Calculated properties

With LAK on r2SCAN geometries, we obtain for an O atom (bonded to 1 In, 1 Ga and 1 Zn; 3.02 Å from the defect) at interstitial H (charge +1; as a hydroxyl; nearest metals In at 2.6 Å, In at 2.7 Å, Ga at 3.0 Å, Ga at 3.1 Å and Zn at 3.1 Å) in low-density a-InGaZnO₄ (ρ = 5.24 g/cm³) (remark: such values missed their lab check; a learned potential made the glass) a ¹⁷O quadrupolar coupling constant C_Q of 4.89 MHz.